metallic silver (Ag) (Fm-3m), hop of a single Pd impurity into an adjacent Ag vacancy, 2.9 Å hop along (0, 0.5, 0.5) in fractional coordinates / r2SCAN + a wind-force scattering model (remark: this method missed its lab check) / electron-wind parameter K = ρZ_wind for I ∥ jump vector, counted negative when the wind drives the atom along the electron flow: -100 μΩ-cm
zirconium trialuminide (Al3Zr) (I4/mmm), vacancy-mediated Al self-diffusion jump, Al(4c) → Al(4e) jump, d = 2.95 Å, fractional displacement (0, -0.5, -0.13), D0_23 structure / r2SCAN + a wind-force scattering model (remark: this method missed its lab check; the scattering model may not suit this case; its sign is often wrong in transition metals) / electron-wind parameter K = ρZ_wind for I ∥ jump vector, counted negative when the wind drives the atom along the electron flow: -76 μΩ-cm / electromigration wind coefficient K, ρ × Z*_wind, with j ∥ c (negative = force in the direction of electron flow): -99 μΩ-cm / electron-wind coefficient K, wind effective charge times resistivity, for current perpendicular to c (negative for a force along the electron flow): -49 μΩ-cm
Ta (Im-3m), jump of one solute Fe atom into a neighboring Ta vacancy, 2.86 Å jump with fractional vector 0.5, 0.5, 0.5 / RPBE + a wind-force scattering model (remark: the same calculation in r2SCAN missed its lab check; its sign is often wrong in transition metals) / electron-wind parameter K = ρZ_wind for I ∥ jump vector, counted negative when the wind drives the atom along the electron flow: 92 μΩ-cm
Ti5Si3 (P63/mcm), jump of one host Ti atom into a neighboring Ti vacancy, 3.12 Å jump with fractional vector -0.08, 0.33, 0.25, from the 4d Ti site to the 6g Ti site / RPBE + a wind-force scattering model (remark: the same calculation in r2SCAN missed its lab check; may be far off, as the crystal has few carriers; its sign is often wrong in transition metals) / electron-wind parameter K = ρZ_wind for I ∥ jump vector, counted negative when the wind drives the atom along the electron flow: 102 μΩ-cm
elemental rhodium (Rh) (Fm-3m), hop of a single Ga impurity into an adjacent Rh vacancy, 2.69 Å hop along (0, 0.5, 0.5) in fractional coordinates / RPBE + a wind-force scattering model (remark: the same calculation in r2SCAN missed its lab check; its sign is often wrong in transition metals) / electron-wind parameter K = ρZ_wind for I ∥ jump vector, counted negative when the wind drives the atom along the electron flow: 48 μΩ-cm
Al3Y (P63/mmc), vacancy-mediated Al self-diffusion jump, 3.56 Å hop along (0.57, 0.57, 0) in fractional coordinates / PBEsol + a wind-force scattering model (remark: the same calculation in r2SCAN missed its lab check; its sign is often wrong in transition metals) / electron-wind parameter K = ρZ_wind for I ∥ jump vector, counted negative when the wind drives the atom along the electron flow: -187 μΩ-cm
vanadium trialuminide (Al3V) (I4/mmm), vacancy-mediated Al self-diffusion jump, 2.65 Å hop from the Al 4d site to a symmetry-equivalent site, Δr = (-0.5, 0.5, 0) in fractional coordinates, D022 phase / r2SCAN + a wind-force scattering model (remark: this method missed its lab check; the scattering model may not suit this case; may be far off, as the crystal has few carriers; its sign is often wrong in transition metals) / electron-wind parameter K = ρZ_wind for I ∥ jump vector, counted negative when the wind drives the atom along the electron flow: -165 μΩ-cm
gold (Au) (Fm-3m), hop of a single Cu impurity into an adjacent Au vacancy, 2.92 Å hop along (0, 0.5, 0.5) in fractional coordinates / LAK + a wind-force scattering model (remark: the same calculation in r2SCAN missed its lab check) / electron-wind parameter K = ρZ_wind for I ∥ jump vector, counted negative when the wind drives the atom along the electron flow: -46 μΩ-cm
copper (Cu) (Fm-3m), hop of a single Re impurity into an adjacent Cu vacancy, 2.53 Å hop along (0, 0.5, 0.5) in fractional coordinates / PBEsol + a wind-force scattering model (remark: the same calculation in r2SCAN missed its lab check; not relaxed in its magnetic state) / electron-wind parameter K = ρZ_wind for I ∥ jump vector, counted negative when the wind drives the atom along the electron flow: -1065 μΩ-cm
aluminium (Al) (Fm-3m), hop of a single W impurity into an adjacent Al vacancy, 2.83 Å hop along (0, 0.5, 0.5) in fractional coordinates / LAK + a wind-force scattering model (remark: the same calculation in r2SCAN missed its lab check) / electron-wind parameter K = ρZ_wind for I ∥ jump vector, counted negative when the wind drives the atom along the electron flow: -1509 μΩ-cm
Cu2Al3 (P-3m1), jump of one host Cu atom into a neighboring Cu vacancy, 4.1 Å jump with fractional vector 1, 1, 0 / RPBE + a wind-force scattering model (remark: the same calculation in r2SCAN missed its lab check; the jump passes through an intermediate minimum) / electron-wind parameter K = ρZ_wind for I ∥ jump vector, counted negative when the wind drives the atom along the electron flow: -90 μΩ-cm
Ru (P63/mmc), jump of one solute Cr atom into a neighboring Ru vacancy, 2.64 Å jump with fractional vector 0.33, 0.67, 0.5 / r2SCAN + a wind-force scattering model (remark: this method missed its lab check; the functionals differ widely; its sign is often wrong in transition metals) / electron-wind parameter K = ρZ_wind for I ∥ jump vector, counted negative when the wind drives the atom along the electron flow: 79 μΩ-cm / electromigration wind coefficient K, ρ × Z*_wind, with j ∥ c (negative = force in the direction of electron flow): 80 μΩ-cm / electron-wind coefficient K, wind effective charge times resistivity, for current perpendicular to c (negative for a force along the electron flow): 76 μΩ-cm
rhodium monosilicide (RhSi) (Pnma), vacancy-mediated Rh self-diffusion jump, 3.09 Å hop along (0, -1, 0) in fractional coordinates / LAK + a wind-force scattering model (remark: the same calculation in r2SCAN missed its lab check; may be far off, as the crystal has few carriers; its sign is often wrong in transition metals) / electron-wind parameter K = ρZ_wind for I ∥ jump vector, counted negative when the wind drives the atom along the electron flow: -96 μΩ-cm
columbium (Nb) (Im-3m), hop of a single Hf impurity into an adjacent Nb vacancy, 2.86 Å hop along (0.5, 0.5, 0.5) in fractional coordinates / RPBE + a wind-force scattering model (remark: the same calculation in r2SCAN missed its lab check; its sign is often wrong in transition metals) / electron-wind parameter K = ρZ_wind for I ∥ jump vector, counted negative when the wind drives the atom along the electron flow: 76 μΩ-cm
platinum dialuminide (PtAl2) (Fm-3m), vacancy-mediated Al self-diffusion jump, 2.95 Å hop along (0, 0, 0.5) in fractional coordinates / RPBE + a wind-force scattering model (remark: the same calculation in r2SCAN missed its lab check; its sign is often wrong in transition metals) / electron-wind parameter K = ρZ_wind for I ∥ jump vector, counted negative when the wind drives the atom along the electron flow: -40 μΩ-cm
W (Im-3m), jump of one host W atom into a neighboring W vacancy, 2.74 Å jump with fractional vector 0.5, 0.5, 0.5 / r2SCAN + a wind-force scattering model (remark: this method missed its lab check; the calculated sign isn't robust; its sign is often wrong in transition metals) / electron-wind parameter K = ρZ_wind for I ∥ jump vector, counted negative when the wind drives the atom along the electron flow: 23 μΩ-cm
AlCu3 (Pmmn), vacancy-mediated Al self-diffusion jump, migration vector (-1, 0, 0) in lattice coordinates, length 4.19 Å, a < b setting / PBEsol + a wind-force scattering model (remark: the same calculation in r2SCAN missed its lab check) / electron-wind parameter K = ρZ_wind for I ∥ jump vector, counted negative when the wind drives the atom along the electron flow: -25 μΩ-cm
molybdenum (Mo) (Im-3m), hop of a single Ga impurity into an adjacent Mo vacancy, 2.73 Å hop along (0.5, 0.5, 0.5) in fractional coordinates / r2SCAN + a wind-force scattering model (remark: this method missed its lab check; its sign is often wrong in transition metals) / electron-wind parameter K = ρZ_wind for I ∥ jump vector, counted negative when the wind drives the atom along the electron flow: 40 μΩ-cm
pentatungsten trisilicide (W5Si3) (I4/mcm), vacancy-mediated W self-diffusion jump, 2.87 Å hop between equivalent W 16k sites, jump vector (0.15, 0, -0.5) in fractional coordinates / r2SCAN + a wind-force scattering model (remark: this method missed its lab check; its sign is often wrong in transition metals) / electron-wind parameter K = ρZ_wind for I ∥ jump vector, counted negative when the wind drives the atom along the electron flow: -250 μΩ-cm / electromigration wind coefficient K, ρ × Z*_wind, with j ∥ c (negative = force in the direction of electron flow): -333 μΩ-cm / electron-wind coefficient K, wind effective charge times resistivity, for current perpendicular to c (negative for a force along the electron flow): -8 μΩ-cm
calcium monosilicide (CaSi) (Cmcm), vacancy-mediated Ca self-diffusion jump, 3.83 Å hop along (-0.5, -0.22, -0.5) in fractional coordinates / r2SCAN + a wind-force scattering model (remark: this method missed its lab check; the calculated sign isn't robust) / electron-wind parameter K = ρZ_wind for I ∥ jump vector, counted negative when the wind drives the atom along the electron flow: 20 μΩ-cm / K (= Z_wind·ρ, j ∥ a, negative along the electron flow): 2 μΩ-cm / effective wind charge number times resistivity, K, current along the b axis (negative if the atom is pushed with the electrons): 35 μΩ-cm / electromigration wind coefficient K, ρ × Z*_wind, with j ∥ c (negative = force in the direction of electron flow): 20 μΩ-cm
titanium disilicide (TiSi2) (Cmcm), vacancy-mediated Ti self-diffusion jump, 3.31 Å hop along (0, -0.21, 0.5) in fractional coordinates / r2SCAN + a wind-force scattering model (remark: this method missed its lab check; its sign is often wrong in transition metals) / electron-wind parameter K = ρZ_wind for I ∥ jump vector, counted negative when the wind drives the atom along the electron flow: 318 μΩ-cm / effective wind charge number times resistivity, K, current along the b axis (negative if the atom is pushed with the electrons): 517 μΩ-cm / electromigration wind coefficient K, ρ × Z*_wind, with j ∥ c (negative = force in the direction of electron flow): -170 μΩ-cm
AlMo3 (Pm-3n), vacancy-mediated Mo self-diffusion jump, 3.03 Å hop along (-0.25, 0.5, -0.25) in fractional coordinates / r2SCAN + a wind-force scattering model (remark: this method missed its lab check; its sign is often wrong in transition metals) / electron-wind parameter K = ρZ_wind for I ∥ jump vector, counted negative when the wind drives the atom along the electron flow: -207 μΩ-cm
dipalladium silicide (Pd2Si) (P-62m), vacancy-mediated Pd self-diffusion jump, migration path within the Pd 3f sublattice, length 2.97 Å, fractional vector [0.26, -0.26, 0] / LAK + a wind-force scattering model (remark: the same calculation in r2SCAN missed its lab check; the crystal distorts easily, so it may depend on the cell; may depend on the cell's size; its sign is often wrong in transition metals) / electron-wind parameter K = ρZ_wind for I ∥ jump vector, counted negative when the wind drives the atom along the electron flow: -140 μΩ-cm
AlCu (C2/m), vacancy-mediated Cu self-diffusion jump, 2.54 Å hop from Wyckoff site 2a to the Wyckoff 4i site of Cu with shortest bond 2.49 Å (to Al), jump vector (0.11, 0, -0.23) in fractional coordinates, cell angle β = 125° / r2SCAN + a wind-force scattering model (remark: this method missed its lab check) / electron-wind parameter K = ρZ_wind for I ∥ jump vector, counted negative when the wind drives the atom along the electron flow: -112 μΩ-cm